Crystal & Space group & System & Theory & Remark & Result & experiment \\
\hline
MnCl2 & P4/nbm & - & DFT-LDA & - & max. atomic spin moment m$_{s}$ 4.745 Bohr magnetons & - \\
HfZrVSe$_{6}$ & R3 & - & HSE12s & - & max. atomic spin moment m$_{s}$ 1.903 Bohr magnetons & - \\
MoClI3 & P63mc & on the lattice of HfClI3 & HSE06+D3 & - & max. atomic spin moment m$_{s}$ 1.633 Bohr magnetons & - \\
Fe$_{4}$Pt & I4/m & ferromagnetic alignment & DFT (r2SCAN) & - & max. atomic spin moment m$_{s}$ 3.003 Bohr magnetons & - \\
Na$_{2}$OsCl$_{6}$ & R$\bar{3}$ & (0001)-plane biaxial strain: -0.5% & hybrid DFT (HSE06) & - & max. atomic spin moment m$_{s}$ 1.622 Bohr magnetons & - \\
ferric sulfide (Fe$_{2}$S$_{3}$) & R$\bar{3}$ & - & PBEsol+SOC & - & max. atomic spin moment m$_{s}$ 0.859 Bohr magnetons; maximum absolute local orbital moment 0.071 Bohr magnetons & - \\
Ti$_{2}$Nb$_{2}$CrN$_{5}$ & R$\bar{3}$m & R$\bar{3}$m site ordering, fraction of unlike pairs = 43% & hybrid DFT (HSE06) & - & max. atomic spin moment m$_{s}$ 2.481 Bohr magnetons & - \\
ZnMn$_{2}$TiO$_{6}$ & R3 & (0001)-plane biaxial strain: +1.5% & r²SCAN+rVV10 & - & max. atomic spin moment m$_{s}$ 4.156 Bohr magnetons; E$_{strained}$ − E$_{unstrained}$ 5.329 meV/atom; avg. in-plane stress (+ = tension) 5.606 GPa & - \\
Cs$_{2}$Co$_{2}$Si$_{2}$O$_{7}$ & Pnn2 & - & DFT (r2SCAN) & - & max. atomic spin moment m$_{s}$ 2.610 Bohr magnetons & - \\
Nd$_{2}$S$_{2}$Te & I4/mmm & - & hybrid DFT (HSE06) & - & max. atomic spin moment m$_{s}$ 2.872 Bohr magnetons & - \\
Cr$_{2}$Se$_{2}$ClI & Pmm2 & - & DFT-LDA & - & max. atomic spin moment m$_{s}$ 2.863 Bohr magnetons & - \\
BaSrFe$_{2}$O$_{6}$ & P4/mmm & ferromagnetic alignment & hybrid DFT (HSE06) & - & max. atomic spin moment m$_{s}$ 3.701 Bohr magnetons & - \\
CrV$_{2}$ZnN & P4/mmm & - & DFT (PBEsol) & doubtful & max. atomic spin moment m$_{s}$ 0.299 Bohr magnetons & - \\
EuAuZn2Ge & I4mm & - & PBEsol+SOC & - & max. atomic spin moment m$_{s}$ 6.443 Bohr magnetons; maximum absolute local orbital moment 0.479 Bohr magnetons & - \\
Cs2ReF6 & P-3m1 & - & TASK & - & max. atomic spin moment m$_{s}$ 2.802 Bohr magnetons & - \\
MgVO$_{3}$ & Cmcm & (100)-plane biaxial strain: +0.8% & CAM-B3LYP & - & max. atomic spin moment m$_{s}$ 1.007 Bohr magnetons & - \\
Hf2MnSe3S3 & Cm & - & HISS & - & max. atomic spin moment m$_{s}$ 3.905 Bohr magnetons & - \\
Na$_{3}$MnCl$_{5}$ & I4/mcm & - & r²SCAN+rVV10 & - & max. atomic spin moment m$_{s}$ 4.370 Bohr magnetons & - \\
AgCr$_{4}$MnSe$_{8}$ & F$\bar{4}$3m & - & hybrid DFT (HSE06) & - & max. atomic spin moment m$_{s}$ 4.361 Bohr magnetons & - \\
Li2MnCl4 & I-42m & +2.4% biaxial strain in the (001) plane & hybrid DFT (HSE06) & - & max. atomic spin moment m$_{s}$ 4.290 Bohr magnetons & - \\
RhCo$_{3}$Ni$_{2}$Ga$_{6}$ & I4/mmm & cell parameters taken from RhCo$_{3}$Ni$_{2}$Al$_{6}$ & DFT (PBEsol) & doubtful & max. atomic spin moment m$_{s}$ 0.439 Bohr magnetons & - \\
cuprous ferrite (CuFeO$_{2}$) & P6$_{3}$/mmc & moments alternating up-down-up-down & hybrid DFT (HSE06) & - & max. atomic spin moment m$_{s}$ 1.033 Bohr magnetons & CuFeO2 (delafosite, R-3m): ordered moment 4.4 μB (for Fe) \\
CdMn$_{3}$Se$_{2}$Te$_{2}$ & R3m & cell parameters taken from CdZn$_{3}$Se$_{2}$Te$_{2}$ & hybrid DFT (HSE06) & - & max. atomic spin moment m$_{s}$ 4.601 Bohr magnetons & - \\
CrCoF6 & R-3 & - & SCAN+rVV10 & - & max. atomic spin moment m$_{s}$ 3.108 Bohr magnetons & - \\